We ran r2SCAN on a learned potential's paths on Al migration by the vacancy mechanism in InAlN2 in Pna21 (charge: 3, path: the easiest that leads in all three directions) and found that its E_m (3D) is 3.26 eV. When a defect pair of the lithium interstitial and carbon on a lattice site in diamond cubic silicon is calculated with r2SCAN meta-GGA, the complex binding energy for (C_{Si}-Li_{i})[+1] formed from C_{Si}[0] + Li_{i}[+1] (energy released on pairing) is -0.19 eV. We ran r2SCAN meta-GGA on the (101) surface of HoNi2B2C in I4/mmm (ending in Ni over B) and found that its vacuum work function is 4.84 eV. When the (110) half-Heusler ZrCoBi surface (top layer ZrCoBi, then ZrCoBi) is calculated with r2SCAN meta-GGA, the out-of-plane displacement of outer zirconium atoms (positive away from the slab centre) is -0.17 Å, the out-of-plane displacement of outer cobalt atoms (positive away from the slab centre) is -0.21 Å and the out-of-plane displacement of outer bismuth atoms (positive away from the slab centre) is 0.25 Å. We ran r2SCAN+rVV10 with HSE06 band edges on C vacancy in Cu(C4H4N2)(SCN) in P21 (site 2a at 0.11 0.85 0.55, in equilibrium with the phases into which the crystal would decompose) (remark: Its formation energy is below zero at every Fermi level, so either the crystal takes up this defect in bulk, or a competing phase that would limit it isn't listed) and found that its E_form (E_F at midgap) is -0.84 eV. We ran HSE06 hybrid DFT on the (011) surface of CaAlF5 in P21/c (ending in half a plane of F over F, from the bulk band edges) and found that its valence band maximum below the vacuum level is 10.90 eV. When Ti3S4 in P63/m is calculated with r2SCAN meta-GGA, the formation energy is -1.66 eV atom⁻¹. We ran r2SCAN meta-GGA on a defect pair of silicon replacing hafnium and silicon replacing hafnium in ferroelectric orthorhombic hafnia and found that its complex binding energy for (Si_{Hf}-Si_{Hf})[+1] formed from Si_{Hf}[0] + Si_{Hf}[+1] (energy released on pairing) is 1.08 eV, its complex binding energy for (Si_{Hf}-Si_{Hf})[0] formed from Si_{Hf}[0] + Si_{Hf}[0] (energy released on pairing) is 0.95 eV and its complex binding energy for (Si_{Hf}-Si_{Hf})[-2] formed from Si_{Hf}[-1] + Si_{Hf}[-1] (energy released on pairing) is 1.58 eV.